## a-Ta<sub>2</sub>O<sub>5</sub> with a surface OH coverage of 4.7 per nm², reaction C2H5O* + H2 → EtOH + H* at a full inhibitor layer of ethanol (bound by EtOH + OH* → C2H5O* + H2O; 4.7 per nm²), slab cell with a surface area of 1.27 nm²
r2SCAN+rVV10 results
remark: one patch of a glass that a learned potential made; the slab has a lower form
length of the H-Ta bond created by the reaction, measured in the product: 1.97 Å